At the GGA-PBEsol level, the (11-20) surface of CsRbClI (space group R3m) (10.2 Å film) shows a CBM depth below vacuum of 1.65 eV.
According to DFT-LDA, Si (110) (space group Ia3̄) (d_slab = 7.1 Å, hydrogen termination) has a CBM depth below vacuum of 3.72 eV.
At the PW91 level, a thin film exposing the (010) face of ZrSiN₂F₂ (about 7 Å thick, orientation given in the ordered crystal's axes, with hydrogen in place of the outermost fluorine) shows a CBM depth below vacuum of 3.11 eV.
At the PBE0@PBE level, Li₂TaNbO₆ (112̄0) (space group R3̄) (7.7 Å thick film) shows a CBM depth below vacuum of 3.09 eV.